Q: What does r²SCAN+rVV10 give for AgAsGa$_{2}$Se$_{2}$ (space group I-4m2, No. 119) (calculated at 300 K)?
A: The κ$_{L}$ along a is 2.2 W/(m·K), the b-axis lattice thermal conductivity is 2.2 W/(m·K) and the κ$_{lat}$ (c axis) is 0.73 W/(m·K).

Q: What does HSE06 + spin-orbit coupling give for holes in CuKO$_{2}$ (space group Cmcm, No. 63)?
A: The S (600 K, doping 1e+18 cm⁻³) is 806 μV/K, the S (600 K, doping 1e+19 cm⁻³) is 608 μV/K, the S (600 K, doping 1e+20 cm⁻³) is 410 μV/K and the S (600 K, doping 1e+21 cm⁻³) is 216 μV/K.